r²SCAN and r²SCAN+rVV10 predicts that C$_{12}$H$_8$CdN$_2$O$_4$S in P$\bar{4}$2$_1$m, No. 113 (remark: has imaginary modes) has an electronic contribution to the dielectric constant of 2.88, an index of refraction (n) of 1.70, a birefringence magnitude of 0.421, a sub-bandgap reflectance of 0.067, an electronic contribution to the polarizability of 31.0 Å³ per formula unit and a highest longitudinal-optic (LO) polar mode frequency of 3216 cm-1.
DFT-HSE06 predicts that MnAlSiO5 in Pnnm has an electronic contribution to the dielectric constant of 3.08, an index of refraction (n) of 1.76, a birefringence magnitude of 0.143, a sub-bandgap reflectance of 0.075 and an electronic contribution to the polarizability of 9.00 Å³ per formula unit.
DFT-HSE06 gives V$_3$Ba$_5$O$_{12}$F apatite an electronic contribution to the dielectric constant of 3.14, an index of refraction (n) of 1.77, a birefringence magnitude of 0.017, a sub-bandgap reflectance of 0.077 and an electronic contribution to the polarizability of 37.0 Å³ per formula unit.
r²SCAN and HSE06 predicts that Eu$_7$Cl$_2$F$_{12}$ in P$\bar{6}$, No. 174 has an electronic contribution to the dielectric constant of 2.79, an ionic contribution to the dielectric constant of 6.81, an index of refraction (n) of 1.67, a birefringence magnitude of 0.009, a sub-bandgap reflectance of 0.063 and an electronic contribution to the polarizability of 30.0 Å³ per formula unit.